[r²SCAN] PaSO (F-43m), P substituting for S, 1 in 8: density of states within about 0.4 eV of the Fermi level = 1.292 states/eV per atom